{"formula": "Zr3BTe", "sg": "Cmcm", "xc": "DFT (r2SCAN)", "occupation n_5p per Te atom": 4.2, "mean energy of the filled tellurium 5p states measured from the Fermi level [eV]": -4.82}
{"formula": "C14H6CoKN2O8", "sg": "I41/a", "xc": "r2SCAN+rVV10", "occupation n_2p per O atom": 4.7, "normalized first moment of the occupied O 2p projected density of states about the VBM [eV]": -3.34, "occupation n_2p per N atom": 3.4, "normalized first moment of the occupied N 2p projected density of states about the VBM [eV]": -5.49, "occupation n_1s per H atom": 0.7, "normalized first moment of the occupied H 1s projected density of states about the VBM [eV]": -6.09}
{"formula": "Rh3CuIn2", "sg": "P4/mmm", "xc": "DFT (r2SCAN)", "occupation n_4d per Rh atom": 8.5, "mean energy of the filled rhodium 4d states measured from the Fermi level [eV]": -2.15, "occupation n_3d per Cu atom": 9.7, "mean energy of the filled copper 3d states measured from the Fermi level [eV]": -2.24, "occupation n_5s per In atom": 1.0, "mean energy of the filled indium 5s states measured from the Fermi level [eV]": -6.64}
{"formula": "AgPd7P2", "sg": "I4/mmm", "xc": "DFT (r2SCAN)", "occupation n_4d per Pd atom": 9.2, "mean energy of the filled palladium 4d states measured from the Fermi level [eV]": -3.23, "occupation n_4d per Ag atom": 9.8, "mean energy of the filled silver 4d states measured from the Fermi level [eV]": -4.17, "occupation n_3p per P atom": 3.4, "mean energy of the filled phosphorus 3p states measured from the Fermi level [eV]": -5.59}
{"formula": "PtNiSc2", "sg": "P4/mmm", "xc": "DFT (r2SCAN)", "occupation n_3d per Sc atom": 1.9, "mean energy of the filled scandium 3d states measured from the Fermi level [eV]": -2.59, "occupation n_3d per Ni atom": 8.9, "mean energy of the filled nickel 3d states measured from the Fermi level [eV]": -2.07, "occupation n_5d per Pt atom": 9.0, "mean energy of the filled platinum 5d states measured from the Fermi level [eV]": -3.87}
{"formula": "TbFe3B4O12", "sg": "P3121", "xc": "r2SCAN+U", "occupation n_2p per O atom": 5.0, "normalized first moment of the occupied O 2p projected density of states about the VBM [eV]": -3.15}
{"formula": "Ba6TeSe3S2", "sg": "C2/m", "xc": "r2SCAN+rVV10", "occupation n_5p per Ba atom": 6.0, "normalized first moment of the occupied Ba 5p projected density of states about the VBM [eV]": -12.15, "occupation n_5s per Te atom": 1.8, "normalized first moment of the occupied Te 5s projected density of states about the VBM [eV]": -9.08, "occupation n_5p per Te atom": 5.4, "normalized first moment of the occupied Te 5p projected density of states about the VBM [eV]": -0.81}
{"formula": "C18H26Lu2N2O20", "sg": "P-1", "xc": "r2SCAN+rVV10", "occupation n_4f per Lu atom": 14, "normalized first moment of the occupied Lu 4f projected density of states about the VBM [eV]": -1.47, "occupation n_2p per C atom": 2.5, "normalized first moment of the occupied C 2p projected density of states about the VBM [eV]": -4.67, "occupation n_2p per O atom": 4.8, "normalized first moment of the occupied O 2p projected density of states about the VBM [eV]": -2.96}
{"formula": "Heusler Rh2LiSi", "xc": "DFT (r2SCAN)", "occupation n_4d per Rh atom": 8.5, "mean energy of the filled rhodium 4d states measured from the Fermi level [eV]": -2.70, "occupation n_3p per Si atom": 2.8, "mean energy of the filled silicon 3p states measured from the Fermi level [eV]": -4.28}
{"formula": "SnZn2Rh4Fe", "sg": "P4/mmm", "xc": "DFT (r2SCAN)", "occupation n_3d per Fe atom": 6.4, "mean energy of the filled iron 3d states measured from the Fermi level [eV]": -3.90, "occupation n_4d per Rh atom": 8.6, "mean energy of the filled rhodium 4d states measured from the Fermi level [eV]": -2.65, "occupation n_3d per Zn atom": 10, "mean energy of the filled zinc 3d states measured from the Fermi level [eV]": -7.27}
{"formula": "Sn2TlCl5", "sg": "I4/mcm", "xc": "r2SCAN+rVV10", "occupation n_6s per Tl atom": 2.0, "normalized first moment of the occupied Tl 6s projected density of states about the VBM [eV]": -3.12, "occupation n_6p per Tl atom": 0.7, "occupation n_5s per Sn atom": 1.9, "normalized first moment of the occupied Sn 5s projected density of states about the VBM [eV]": -4.30, "occupation n_5p per Sn atom": 1.4}
{"formula": "Pt7Co2", "sg": "Fmmm", "xc": "DFT (r2SCAN)", "occupation n_3d per Co atom": 7.5, "mean energy of the filled cobalt 3d states measured from the Fermi level [eV]": -2.93, "occupation n_5d per Pt atom": 9.0, "mean energy of the filled platinum 5d states measured from the Fermi level [eV]": -3.50}
{"formula": "MnCrNb2", "sg": "P4/mmm", "xc": "DFT (r2SCAN)", "occupation n_4d per Nb atom": 4.3, "mean energy of the filled niobium 4d states measured from the Fermi level [eV]": -2.36, "occupation n_3d per Cr atom": 5.2, "mean energy of the filled chromium 3d states measured from the Fermi level [eV]": -1.60, "occupation n_3d per Mn atom": 5.9, "mean energy of the filled manganese 3d states measured from the Fermi level [eV]": -1.67}
{"formula": "La4O2Se3", "sg": "C2/m", "xc": "DFT (r2SCAN)", "occupation n_4p per Se atom": 4.5, "mean energy of the filled selenium 4p states measured from the Fermi level [eV]": -4.18}
{"formula": "Bi4SnSr2", "sg": "P-4m2", "xc": "r2SCAN+rVV10", "occupation n_5s per Sn atom": 1.5, "mean energy of the filled tin 5s states measured from the Fermi level [eV]": -7.74, "occupation n_5p per Sn atom": 2.6, "occupation n_6s per Bi atom": 1.8, "mean energy of the filled bismuth 6s states measured from the Fermi level [eV]": -10.74, "occupation n_6p per Bi atom": 3.7}
{"formula": "CrBiCaO5", "sg": "Pbca", "xc": "r2SCAN+U", "occupation n_6s per Bi atom": 1.7, "normalized first moment of the occupied Bi 6s projected density of states about the VBM [eV]": -9.35, "occupation n_6p per Bi atom": 1.4, "normalized first moment of the occupied Bi 6p projected density of states about the VBM [eV]": -4.72, "occupation n_3d per Cr atom": 3.9, "normalized first moment of the occupied Cr 3d projected density of states about the VBM [eV]": -4.89}
{"formula": "PbGeTe2", "sg": "R-3m", "xc": "r2SCAN+rVV10", "occupation n_5s per Te atom": 1.8, "normalized first moment of the occupied Te 5s projected density of states about the VBM [eV]": -11.07, "occupation n_5p per Te atom": 4.3, "normalized first moment of the occupied Te 5p projected density of states about the VBM [eV]": -2.53}
{"formula": "IrYSi3", "sg": "I4mm", "xc": "DFT (r2SCAN)", "occupation n_4d per Y atom": 2.1, "mean energy of the filled yttrium 4d states measured from the Fermi level [eV]": -3.48, "occupation n_5d per Ir atom": 8.1, "mean energy of the filled iridium 5d states measured from the Fermi level [eV]": -4.15, "occupation n_3p per Si atom": 2.8, "mean energy of the filled silicon 3p states measured from the Fermi level [eV]": -4.54}
{"formula": "In2AuAg6", "sg": "C2/m", "xc": "DFT (r2SCAN)", "occupation n_5p per In atom": 2.6, "mean energy of the filled indium 5p states measured from the Fermi level [eV]": -3.45}
{"formula": "NiMgKAtO6", "sg": "P312", "xc": "r2SCAN+U", "occupation n_3p per K atom": 6.0, "normalized first moment of the occupied K 3p projected density of states about the VBM [eV]": -11.67, "occupation n_3d per Ni atom": 8.2, "normalized first moment of the occupied Ni 3d projected density of states about the VBM [eV]": -2.36, "occupation n_6p per At atom": 1.6, "normalized first moment of the occupied At 6p projected density of states about the VBM [eV]": -5.67}
{"formula": "SnHf6C", "sg": "R-3", "xc": "DFT (r2SCAN)", "occupation n_5d per Hf atom": 3.0, "mean energy of the filled hafnium 5d states measured from the Fermi level [eV]": -1.87, "occupation n_5s per Sn atom": 1.3, "mean energy of the filled tin 5s states measured from the Fermi level [eV]": -8.24, "occupation n_5p per Sn atom": 3.1, "mean energy of the filled tin 5p states measured from the Fermi level [eV]": -3.06}
{"formula": "Cu2Pd5Ti", "sg": "I4/mmm", "xc": "DFT (r2SCAN)", "occupation n_3d per Ti atom": 2.6, "mean energy of the filled titanium 3d states measured from the Fermi level [eV]": -2.77, "occupation n_4d per Pd atom": 9.3, "mean energy of the filled palladium 4d states measured from the Fermi level [eV]": -3.19, "occupation n_3d per Cu atom": 9.8, "mean energy of the filled copper 3d states measured from the Fermi level [eV]": -2.36}
{"formula": "Al5Cu5La2", "sg": "Pmmm", "xc": "DFT (r2SCAN)", "occupation n_5d per La atom": 2.4, "mean energy of the filled lanthanum 5d states measured from the Fermi level [eV]": -2.32, "occupation n_4f per La atom": 0.2, "mean energy of the filled lanthanum 4f states measured from the Fermi level [eV]": -1.87, "occupation n_3d per Cu atom": 9.7, "mean energy of the filled copper 3d states measured from the Fermi level [eV]": -3.41}
{"formula": "Gd2S3O12", "sg": "R-3c", "xc": "DFT (r2SCAN)", "occupation n_5d per Gd atom": 1.1, "normalized first moment of the occupied Gd 5d projected density of states about the VBM [eV]": -4.01, "occupation n_4f per Gd atom": 7.1, "normalized first moment of the occupied Gd 4f projected density of states about the VBM [eV]": -2.27, "occupation n_3p per S atom": 1.2, "normalized first moment of the occupied S 3p projected density of states about the VBM [eV]": -6.01}